With r2SCAN+U, we obtain for B3EuNiO7 (Cmme) a net magnetization of 0.67 μ_B/atom. Calculations on KSrCu2Cl6 (P-1) with r2SCAN+U+rVV10 yield a net magnetization of 0.10 μ_B/atom. Calculations on CaCs2F6Rb (Fm-3m) with r2SCAN meta-GGA yield a net magnetization of 0.10 μ_B/atom. Calculations on FeNa4O6Zn (C2) with r2SCAN+U yield a net magnetization of 0.00 μ_B/atom. Calculations on K4Pa3UO12 (Im-3m) with r2SCAN meta-GGA yield a net magnetization of 0.05 μ_B/atom. Calculations on LaY6Ni3 (Cmc21) with r2SCAN meta-GGA yield a net magnetization of 0.04 μ_B/atom. Calculations on Br8Mn2Na3 (C2/m) with r2SCAN+U+rVV10 yield a net magnetization of 0.69 μ_B/atom. With r2SCAN+rVV10, we obtain for Nb3BrCl7 (Cm) a net magnetization of 0.09 μ_B/atom. With r2SCAN+rVV10, we obtain for RbLiNbBr6 (P-31c) a net magnetization of 0.11 μ_B/atom. With r2SCAN meta-GGA, we obtain for AsCeNi (P-6m2) a net magnetization of 0.34 μ_B/atom. With r2SCAN meta-GGA, we obtain for AsNOU2 (P3m1) a net magnetization of 0.80 μ_B/atom. Calculations on ClCr2ISe2 (Pmm2) with r2SCAN+rVV10 yield a net magnetization of 1.00 μ_B/atom. With r2SCAN meta-GGA, we obtain for MgZr2Ag (P4mm) a net magnetization of 0.00 μ_B/atom. Calculations on CrCuSe4Ti (Imma) with r2SCAN meta-GGA yield a net magnetization of 0.00 μ_B/atom. Calculations on RuRh5Pt6 (Immm) with r2SCAN meta-GGA yield a net magnetization of 0.00 μ_B/atom. Calculations on Cl6HgMo (P-1) with r2SCAN+U+rVV10 yield a net magnetization of 0.00 μ_B/atom.